DFT-PBE gives Ti2AlC MAX phase [P63/mmc] an energy of formation of -0.75 eV per atom.

DFT (LDA) gives ordered AlP0.5Sb0.5 [P-4m2, no. 115] an energy of formation of -0.32 eV per atom.

rev-vdW-DF2 gives L21 TiAu2In (remark: doubtful: it includes the strain energy of another functional's geometry) an energy of formation of -0.31 eV per atom.

Experiment gives GeO2 (phase not stated) a formation enthalpy of -1.904 eV/atom (298 K). MACE-MPA-0 (machine-learned potential) gives GeO2 [Cc, no. 9] an energy of formation of -1.79 eV per atom.

WC predicts that NbGe3 [I4/mmm, no. 139] has an energy of formation of 0.07 eV per atom.

SCAN predicts that Ru3Rh [Pm-3m] has an energy of formation of 0.09 eV per atom.

DFT-PBEsol predicts that LaAlGe [I41md] has an energy of formation of -0.74 eV per atom.

DFT-PBEsol predicts that Cs2SnBr4Cl2 [I4/mmm, no. 139] has an energy of formation of -1.47 eV per atom.